Calculated properties

When a Ga atom (with a share of the trapped electrons; neighbours O at 1.83, 1.92 and 1.92 Å; nearest metal Zn at 2.57 Å; 4.31 Å from the defect) at interstitial H (charge -1; as a hydroxyl; nearest metals Zn at 2.4 Å, Zn at 2.5 Å, In at 2.7 Å, Zn at 2.8 Å and Zn at 3.3 Å) in amorphous oxide with a metal composition of In:Ga:Zn = 1:1:2 is calculated with LAK on r2SCAN geometries (remark: such values missed their lab check; a learned potential made the glass; metals trap two of the electrons, and in HSE06 such forms are almost never as stable as charge +1; includes a lasting rearrangement of the glass), the ⁷¹Ga C_Q is 23.6 MHz and the quadrupole asymmetry parameter η is 0.70.
We ran transition-state theory on HSE06-D3(BJ)//r2SCAN+rVV10 on the reaction Ru(C5H5)* + H2 → RuH(C5H5)* + H* (with that H on an atom that held the fragment) on hydroxylated monoclinic ZrO2(-111), with 4.5 bridging OH per nm², carrying the product of O-H* + RuCp2 → O-Ru(C5H5)* + CpH (1.33 nm² cell, gas at 10 Pa) (remark: not checked against measurements; a lower path may exist; the precursor's own reaction is doubtful) and found that its Ea(from adsorbed state, 250 °C) in the Arrhenius rate law is 0.82 eV, its log k (base 10, k in s⁻¹) for the surface reaction from the adsorbed state at 250 °C is 3.4, its decadic logarithm of the reverse reaction rate constant, k in s⁻¹, at 250 °C is -0.1 and its log₁₀ of the forward reaction rate per surface site (s⁻¹) at 250 °C, back reaction ignored is -5.0.
We ran r2SCAN molecular dynamics on the recoil ejection of CuBr from the surface of surface obtained by adding 1.5 Br atoms per nm² to bare Cu(111) (kick along the outward normal to the group CuBr as a whole with ligands that it shared with its neighbours, which has 9 Cu-Cu and 2 Br-Cu bonds to the surface and whose Cu lies 2.02 Å below the highest atom, 0.66 nm² cell at 0 K, one trajectory after a recoil of 5.29 eV) and found that its potential energy gained by the system at time 217.18 fs is 4.17 eV and its potential energy gained by the system at time 282.95 fs is 4.47 eV.
We ran rev-vdW-DF2 on atomic Cl on the Al-terminated RuAl(100) surface (1.4 Cl atoms/nm², most stable site) and found that its maximum displacement of the host atoms is 0.22 Å and its energy penalty for host lattice deformation is 0.13 eV.
When the reaction Si-O + H2O → Si-OH + H-O of one molecule with one Si-O bond in amorphous SiOCN with 11% H (modelled as Si40O40N18C10H14) (at one 1.68 Å bond picked for a low transition state, with the attacked Si bonded to 2 O and 2 C, and the leaving O to 2 Si at an angle of 133° to the bond) is calculated with r2SCAN+rVV10 (remark: the glass is a bond-switching model; the attacked bond doesn't fully break), the ZPE of the transition state minus that of the free gas and the empty glass is 0.01 eV and the change in zero-point energy on reaction (from the free molecule and the empty glass) is 0.11 eV.
We ran PBEsol on r2SCAN geometries on the Zn interstitial in TaSi2 (P6222) (remark: not checked against measurements) and found that its Zn defect formation energy (reference: elemental bulk Zn) is 3.94 eV.
When the reaction Hf* + 4 F* + 3 HBr(g) → Hf vacancy + HfFBr3(g) + 3 HF(g) at a top Hf atom (originally bonded to 5 F and 1 O) on amorphous HfO2 (6.7 F nm⁻²) (1.19 nm² cell) is calculated with r2SCAN+rVV10 (remark: this method missed its lab check on which materials etch; one patch of a glass that a learned potential made; the surface is metastable, as it has a lower form), the net reaction energy per atom removed is 4.87 eV.
We ran r2SCAN+rVV10 on the reaction Si-H* + PCl3 → Si-Cl* + PHCl2 on 2×1-reconstructed Si(100) with both atoms of each dimer terminated by one H apiece (1.18 nm² cell) and found that its product-state length of the newly formed Si–Cl bond is 2.08 Å.
When the reaction [CHO2]* + Mo(CO)6 → [CHO2]Mo(CO)5* + CO at a full inhibitor layer of HCOOH (bound by HCOOH + OH* → CHO2* + H2O; 4.1 per nm²) on amorphous SiO2 surface with an OH density of 4.1 nm⁻² (1.45 nm² cell) is calculated with r2SCAN+rVV10 (remark: not checked against measurements; from a constrained structure, not a true saddle; one patch of a glass that a learned potential made; the slab has a lower form), the saddle-point energy relative to the isolated reactants is 0.81 eV and the activation barrier from the adsorbed state is 1.36 eV.
We ran r2SCAN-D4//ωB97X-D3(BJ) on the gas-phase dissociative electron attachment e⁻ + i-Si4H10 → Si(SiH3)3⁻ + H (remark: not checked against measurements) and found that its 0 K thermochemical limit for the reaction is 1.03 eV.
When the gas-phase dissociative ionization e⁻ + BMe2(NSi2H6) → BMe2 + NSi2H6⁺ (rearranged) + 2 e⁻ is calculated with r2SCAN-D4//ωB97X-D3(BJ) (remark: not checked against measurements), the 0 K thermochemical limit for the reaction is 11.39 eV.
When the dissociation of adsorbed Al(C2H5)Cl2 into adsorbed Al(C2H5)Cl and Cl on the Al/Co-terminated CoAl(110) surface is calculated with RPBE//rev-vdW-DF2 (remark: the saddle is mainly another motion than the bond's breaking), the reaction barrier measured from the adsorbed reactant is 0.02 eV and the Ea,app (from the gas-phase reactant) is -0.73 eV.
We ran HSE06 on r2SCAN+rVV10 geometries on Al-substituted Pbca Hf0.5Zr0.5O2 (6.25% of cation sites) carrying both compensating (1.56%) and uncompensated (3.12%) vacancies on the O sublattice (stress-free, one quasi-random Hf15Zr15Al2O61 cell) (remark: not checked against measurements) and found that its ΔE vs. Pca2_1 is 8.7 meV per formula unit.
When a Ga atom (neighbours O at 1.91, 1.92, 1.95 and 2.12 Å; H at 1.57 Å; nearest metal Zn at 2.89 Å; 1.57 Å from the defect) at an O vacancy holding one H (charge -1; as H on metal; the missing O was bonded to 2 Ga and 1 Zn; nearest metals Zn at 1.5 Å, Ga at 1.7 Å, Ga at 2.1 Å, In at 3.3 Å and In at 3.8 Å) in InGaZnO4 (amorphous, low density, 5.24 g/cm³) is calculated with r2SCAN ΔSCF (remark: not checked against measurements; a learned potential made the glass; metals trap two of the electrons, and in HSE06 such forms are almost never as stable as charge +1; without the cell's charged background, about 0.2 eV higher per unit of positive charge), the Ga 2p binding energy relative to the average for gallium in the defect-free film is -0.38 eV.
We ran r2SCAN ΔSCF on HSE06 geometries on a Si atom (bonded to 3 Si at 2.34 to 2.35 Å; 0.0 Å from the defect's centre; 0.7 Å into the Si from the interface) at a Si dangling bond (backed by three Si, a model of the Pb1 centre) (charge -1; 0.7 Å into the Si from the interface) in a stack of SiO2 film on the Si(001) substrate in model 3 (remark: atoms' shifts narrowly missed their lab check; one small model of the interface; the frozen core made Si's shifts 12% too large in test molecules) and found that its ΔEB(Si 2p) relative to the same atom in the defect-free system is -1.64 eV.
We ran r2SCAN+rVV10//rev-vdW-DF2 on the reaction Ir(EtCp)(cod)(g) + 15 (CH3)2NNH2(g) → Ir(s) + 15 CH3NCH2(g) + 15 HCN(g) + 51/2 H2(g) (cod: 1,5-cyclooctadiene) (remark: this method missed its lab check, putting depositions too far uphill) and found that its reaction energy from total electronic energies is 32.60 eV, its ΔG_rxn (200 °C, each gas at 1 bar) is -2.53 eV, its ΔG_rxn (300 °C, each gas at 1 bar) is -8.30 eV and its ΔG_rxn (400 °C, each gas at 1 bar) is -14.16 eV.
We ran r2SCAN ΔSCF on r2SCAN+rVV10 geometries on an N atom (bonded to 3 C; one of 2 alike) of intact adsorbed 1,3-dimethylimidazol-2-ylidene on Ru(0001) with 1 ML of H in fcc sites (coverage 0.99 per nm²) (remark: not checked against measurements; at best metastable, as a reacted form is lower; the hole is probably overscreened in this small cell) and found that its core-level N 1s binding-energy shift (relative to N bonded to 3 C in gaseous IMe, after adding the adsorbate-free surface's work function) is -0.07 eV and its final-state (screening) part of the N 1s shift (relative to N bonded to 3 C in gaseous IMe, after adding the adsorbate-free surface's work function) is -2.20 eV.
When oxygen vacancy near the interface of silicon (001) with Si4O5N2 (0.6 Å into the amorphous Si4O5N2 from interface 1, at a site bonded to 2 Si) is calculated with HSE06 (remark: one site in one model; one charge is only metastable; this method missed its lab check), the (+2/0) charge transition level above the a-Si4O5N2 VBM is 2.12 eV, the E_CBM(a-Si4O5N2) − ε(+2/0) is 3.88 eV, the defect level (+1/0) above EV of silicon is -0.62 eV, the energy from the +1/0 defect level up to the conduction band minimum of silicon is 1.75 eV, the (+1/0) charge transition level above the a-Si4O5N2 VBM is 1.85 eV and the E_CBM(a-Si4O5N2) − ε(+1/0) is 4.15 eV.
When gaseous CoMe(CO)4 is calculated with PBE0-D3(BJ), the dipole moment of the molecule, μ is 0.01 D, the HOMO energy, E_HOMO is -7.48 eV, the theoretical ε_LUMO − ε_HOMO is 6.54 eV, the zero-point vibrational correction is 186.9 kJ/mol, the absolute entropy at 298 K (standard state) is 431 J/(mol K) and the strongest IR band position (harmonic) is 2126 1/cm.
When an O atom (neighbours In at 2.15 Å (which has 6 O), In at 2.17 Å (6 O), In at 2.18 Å (5 O); 3.96 Å from the defect) at an O vacancy holding one H (charge 0; as H on metal; the missing O was bonded to 2 In and 1 Ga; nearest metals Ga at 1.6 Å, In at 2.2 Å, In at 2.7 Å, Ga at 3.1 Å and Ga at 3.4 Å) in amorphous In-Ga oxide (In:Ga = 1:2) is calculated with r2SCAN (remark: not checked against measurements; a learned potential made the glass; this form is never the stable one in HSE06), the A_iso(¹⁷O) is -107 MHz, the smallest-magnitude principal value of the ¹⁷O hyperfine tensor is -96.0 MHz, the intermediate-magnitude ¹⁷O A-tensor principal component is -96.0 MHz and the largest-magnitude principal value of the ¹⁷O hyperfine tensor is -130 MHz.
We ran r2SCAN+rVV10 on the reaction Zn(CH3)* + F* + CH4(g) → Zn(CH3)2* + HF(g) at a top Zn atom (originally bonded to 5 F) on ZnF2(110) (1.65 nm² cell) (remark: not checked against measurements; a state may be metastable) and found that its reaction energy for uptake of the ligand is 2.95 eV.
We ran ωB97M-V/SMD//B3LYP-D4 on aqueous-phase silicon–nitrogen bond hydrolysis assisted by H3PO4 in silicon nitride modeled as the Si(OH)2F-NHSiH3 cluster (3 further explicit waters, etchant at 1 mol/L, associative path) (remark: this method missed its lab check; in ωB97M-V/SMD it lies below a neighboring minimum, so is no barrier from that side) and found that its Gibbs free energy of TS3 (H transfer) relative to the separated reactants at 25 °C is 34.8 kJ/mol.
When an isolated pair of neutral Ni and In atoms (lowest electronic state found, head-on collision, by centre-of-mass energy) is calculated with scalar-relativistic MP2 (remark: not checked against measurements; far from CCSD(T), as second order isn't enough), the turning-point distance for a collision energy of 1 eV is 1.750 Å, the turning-point distance for a collision energy of 3 eV is 1.682 Å and the turning-point distance for a collision energy of 10 eV is 1.536 Å.
When the aqueous conversion of [TaO(H3SiO4)(OH)3(H2O)]⁻ (distorted octahedral, singlet, ligand bound by 1 O, protonated at O ×3) to [Ta(H3SiO4)(OH)5]⁻ (octahedral, singlet, ligand bound by 1 O, protonated at O ×3) (balanced by liquid water; ligand, in any protonation state: silicate) is calculated with ωB97M-V/SMD//B3LYP-D4 with no outer waters (remark: not checked against measurements), the Gibbs energy change under standard-state conditions at 25 °C is -6.4 kJ/mol.
We ran transition-state theory with Eckart tunneling on PBE0-D3(BJ)//ωB97X-D3(BJ) on the gas-phase oxidative addition Ru(CO)3 + H2O → RuH(OH)(CO)3 (remark: the same calculation in ωB97M-V missed its lab check on rates; overstated, as the saddle lies below the reactants; may be far slower at low pressure) and found that its log₁₀ of the second-order rate constant (cm³ molecule⁻¹ s⁻¹) in the infinite-pressure limit at 100 °C is -13.4, its log₁₀ of the second-order rate constant (cm³ molecule⁻¹ s⁻¹) in the infinite-pressure limit at 200 °C is -13.4, its log₁₀ of the second-order rate constant (cm³ molecule⁻¹ s⁻¹) in the infinite-pressure limit at 300 °C is -13.4 and its log₁₀ of the second-order rate constant (cm³ molecule⁻¹ s⁻¹) in the infinite-pressure limit at 400 °C is -13.3.
We ran rev-vdW-DF2 on an ordered monolayer of the phosphonic acid C12H27O3P (R-PO(OH)2 → RPO3H* + H*, R = dodecyl, H* on a surface anion) on bare wurtzite ZnO(10-10) (3.98 molecules per nm², 2 per cell) (remark: this kind of calculation missed its lab check; such tilts were far too large; a proton has passed between the heads, so the equation gives their average form) and found that its mean polar angle of the tail axes w.r.t. the surface normal is 44 deg.
We ran rev-vdW-DF2 on the band of the Si-N stretch of NH2 bonded to Hf and Si (mixed with the motion of the slab's own bonds; 4 modes per cell) at the reacting site after the step N-HfCl3* + NH3 → N-HfCl2(NH2)* + HCl (earlier: HfCl4 binds at N-H and loses Cl as HCl) on (0001) face of beta-Si3N4 carrying 6.0 NH2 sites and 6.0 NH sites per nm² (1.5 nm² cell) (remark: such values missed their lab check in r2SCAN+rVV10; the product may have lower forms; less sure, as it couples to atoms that were held) and found that its harmonic freq. (intensity-weighted avg.) is 776 1/cm.
We ran r2SCAN+rVV10 on HF adsorbed on bare RuO2(110) (coverage 0.85 per nm², reacted: split into F (on Ru) and H (on O), 1 F-H bond opened) (remark: the slab's magnetism is unchecked; the slab's magnetism is probably much exaggerated) and found that its non-local van der Waals contribution to the adsorption energy is -0.12 eV.
We ran scalar-relativistic PBE0 on a free pair of neutral helium and arsenic atoms (lowest electronic state found, relative to the separate atoms) (remark: not checked against measurements) and found that its interaction potential at an internuclear distance of 0.7 Å is 56.80 eV, its interaction potential at an internuclear distance of 0.8 Å is 34.40 eV, its interaction potential at an internuclear distance of 0.9 Å is 21.22 eV, its interaction potential at an internuclear distance of 1 Å is 13.43 eV, its interaction potential at an internuclear distance of 1.1 Å is 8.809 eV and its interaction potential at an internuclear distance of 1.2 Å is 6.044 eV.
When an isolated pair of neutral Fe and Ba atoms (lowest electronic state found) is calculated with scalar-relativistic r2SCAN, the highest occupied orbital eigenvalue εH at 0.7 Å is -2.15 eV, the highest occupied orbital eigenvalue εH at 0.8 Å is -3.60 eV, the highest occupied orbital eigenvalue εH at 0.9 Å is -3.92 eV, the highest occupied orbital eigenvalue εH at 1 Å is -3.89 eV, the highest occupied orbital eigenvalue εH at 1.1 Å is -4.40 eV and the highest occupied orbital eigenvalue εH at 1.2 Å is -4.56 eV.
When w-GaN:Er with Er at 50% of cation sites (stress-free, one quasi-random Ga24Er24N48 cell, single domain) is calculated with LDA (remark: the same calculation in r2SCAN+rVV10 missed its lab check), the effective thin-film piezoelectric constant d33,f, clamped in plane, along c is 14.98 pm/V.
We ran rev-vdW-DF2 on SiClN(C(CH3)(NCH3))(CH3) adsorbed on Ru/Si-terminated CsCl-type RuSi(110) and found that its net Bader charge of the adsorbate is -0.07 e, its ΔWF on adsorption, 0.97 nm² per adsorbate is -1.31 eV and its upper end of the adsorbate's harmonic vibrational spectrum is 3090 1/cm.